Simulation summary

Calculations on a sheet of NbOI₂-type TaOBrI, Br side up and I side down (structural relaxation initialized in a polar state) with HSE06 on r²SCAN+rVV10 geometries (remark: not checked against measurements; it has no polar well) yield a computed VBM–CBM gap of 1.81 eV.
Calculations on wurtzite ZnO with Cd on 8.33% of the cation sites ((0001) film at +2% biaxial strain, one quasi-random Zn44Cd4O48 cell, lowest unconstrained path found for polarization reversal in 48 formula units) with HSE06 on r²SCAN+rVV10 geometries yield a computed VBM–CBM gap (at the transition state) of 2.38 eV.
With HSE06 on r²SCAN+rVV10 geometries, we obtain for polar orthorhombic (Pca21) HfO2 with Ca on 6.25% of the cation sites and compensating vacancies on 3.12% of the O sites ((111) film at -2% biaxial strain, one quasi-random Hf30Ca2O62 cell, uniform polarization reversal with oxygen crossing the cation planes, through Pbcm) a computed VBM–CBM gap (at the transition state) of 4.98 eV.
Calculations on Pca2₁ Hf₀.₅Zr₀.₅O₂ with 3.12% Sr on cation sites, compensated by vacancies on 1.56% of O sites (film constrained in plane to the (111) net of the polar phase, biaxially strained by -1%, own lowest-energy orientation, alloy modeled by one Zr₁₆Hf₁₅SrO₆₃ SQS) with LDA (remark: not checked against measurements) yield a computed VBM–CBM gap (counting any defect levels) of 3.58 eV.